* LiBaPuO5 (#15): r2SCAN+U magnitude of the Ba quadrupole coupling constant 117 MHz, frequency of the uppermost Ba NQR line 59.0 MHz